First-principles data

Compound & System & Method & Remark & Core-electron binding energy shift ΔCEBE of In 3d from the In mean in the defect-free film [eV] \\
\hline
InGaZnO4 in the amorphous phase & In atom (neighbours O at 2.07, 2.11, 2.14, 2.17 and 2.20 Å; nearest metal Zn at 3.06 Å; 2.31 Å from the defect) at an O vacancy (charge +2; the missing O was bonded to 2 In, 1 Ga and 1 Zn; nearest metals In at 2.3 Å, Zn at 2.4 Å, In at 2.5 Å, Ga at 2.8 Å and Zn at 3.3 Å) & r²SCAN ΔSCF & not checked against measurements; a learned potential made the glass; without the cell's charged background, about 0.2 eV higher per unit of positive charge & 0.50 \\
amorphous indium gallium oxide with an atomic In:Ga ratio of 1:2 & In atom (with a share of the trapped electrons; neighbours O at 2.11, 2.14, 2.14 and 2.60 Å; nearest metal In at 2.75 Å; 3.91 Å from the defect) at an O vacancy holding one H (charge -1; as H on metal; the missing O was bonded to 4 Ga; nearest metals Ga at 1.7 Å, Ga at 2.0 Å, Ga at 2.2 Å, Ga at 2.2 Å and Ga at 3.3 Å) & r²SCAN ΔSCF & not checked against measurements; a learned potential made the glass; it may ionize in a larger cell; metals trap two of the electrons, and in HSE06 such forms are almost never as stable as charge +1; without the cell's charged background, about 0.2 eV higher per unit of positive charge & -0.93 \\
amorphous In2O3 & In atom (with a share of the trapped electrons; neighbours O at 2.10, 2.17, 2.25, 2.28 and 2.37 Å; nearest metal In at 2.94 Å; 5.31 Å from the defect) at interstitial H (charge -1; as a hydroxyl; nearest metals In at 2.5 Å, In at 2.5 Å, In at 2.6 Å, In at 2.8 Å and In at 2.8 Å) & HSE06 ΔSCF on r²SCAN geometries & not checked against measurements; a learned potential made the glass; it may ionize in a larger cell; metals trap two of the electrons, and in HSE06 such forms are almost never as stable as charge +1; includes a lasting rearrangement of the glass; without the cell's charged background, about 0.2 eV higher per unit of positive charge & -0.69 \\
In-Ga-Zn oxide (amorphous, 3:1:2 metal atomic ratio) & In atom (neighbours O at 2.10, 2.20, 2.23, 2.24 and 2.25 Å; H at 1.96 Å; nearest metal Zn at 3.08 Å; 1.96 Å from the defect) at an O vacancy holding one H (charge -1; as H on metal; the missing O was bonded to 3 In; nearest metals In at 1.5 Å, In at 2.2 Å, Ga at 2.5 Å, In at 2.7 Å and In at 3.5 Å) & HSE06 ΔSCF on r²SCAN geometries & not checked against measurements; a learned potential made the glass; it may ionize in a larger cell; metals trap two of the electrons, and in HSE06 such forms are almost never as stable as charge +1; includes a lasting rearrangement of the glass; without the cell's charged background, about 0.2 eV higher per unit of positive charge & -0.11 \\